DFT results

We ran PET-OMAD-S (machine-learned potential) on cubic Hf3NbC4 [Pm-3m, cubic] (remark: without LO-TO splitting) and found that its highest-frequency Γ mode without LO–TO splitting is 582 cm⁻¹.
We ran r2SCAN on GaAl3BP5 [R3m] (-2% biaxial strain in the (0001) plane) and found that its relative change in the (0001) interplanar spacing is 0.931 %.
When rhombohedral ThOHBr [R-3m, rhombohedral] is calculated with r²SCAN+D4, the computed minimum direct energy gap is 4.112 eV.
We ran r2SCAN on orthorhombic ordered Cs0.5Rb0.5LiZnO2 [C222, orthorhombic] (-2% uniaxial strain along [001]) and found that its E_strain is 2.185 meV/atom and its uniaxial stress σ (positive in tension) is -2.398 GPa.
We ran r2SCAN on tetragonal Ga4NP2As [P-4m2, tetragonal] and found that its E_form is -0.36 eV/atom.
We ran r2SCAN on SrAgP [P-6m2] and found that its computed energy gap is 0.00 eV.
We ran PBEsol on rhombohedral YRhH6 [R-3m, rhombohedral] and found that its elastic tensor component C13 is 47.89 GPa, its elastic tensor component C33 is 129.7 GPa, its elastic tensor component C44 is 42.54 GPa, its polycrystalline Poisson's ratio ν (Hill average) is 0.248, its aggregate compressional wave velocity VP is 5.388 km/s and its isotropic aggregate VS is 3.120 km/s.
We ran TPSS on SrPtAl3 [I4mm] and found that its V/N is 20.7 Å³/atom.
We ran PET-MAD-S 1.6 (machine-learned potential) on tetragonal ordered SrScIn0.75Ga0.25 [I4mm, tetragonal] and found that its E_form is -0.47 eV/atom.
We ran r²SCAN+D3(BJ) on rhombohedral ordered In0.75Ga0.25Te0.5Se0.5 [R3m, rhombohedral] and found that its unit-cell parameter a is 4.109 Å, its lattice parameter c is 51.34 Å, its crystal density is 5.491 g/cm^3, its ⟨dNN⟩ is 2.695 Å, its shortest bond length from Se to its first coordination sphere is 2.574 Å and its longest Se–neighbour distance in the first coordination sphere is 2.662 Å.
When orthorhombic ordered PbGe0.5Sn0.5 [Pmm2, orthorhombic] is calculated with MACE-MPA-0 (machine-learned potential) (remark: without LO-TO splitting), the highest-frequency Γ mode without LO–TO splitting is 180 cm⁻¹.
We ran PET-OMAD-S (machine-learned potential) on trigonal LaScNi2Sn2 [P-3m1, trigonal] (remark: without LO-TO splitting) and found that its highest-frequency Γ mode without LO–TO splitting is 221 cm⁻¹.